Calculated properties

Crystal, Symmetry, Case, Method, Remark, Ionisation energy [eV]
Ba3ScBi3 (100), P21/c, "BaBi-terminated, with Ba beneath, from the bulk band edges", r2SCAN+rVV10, -, 3.75
SmCrS3 (100), Pnma, "S-terminated, with Sm beneath, from the bulk band edges", r2SCAN, 4f levels left out, 5.75
Cs3HgCl5, Pnma, "(010) surface, ending in Cs over Cl, from the bulk band edges", r2SCAN+rVV10, -, 5.24
BaRuO4 (001), P21/c, "terminated by a half layer of O, with Ba beneath, from the bulk band edges", r2SCAN, -, 5.48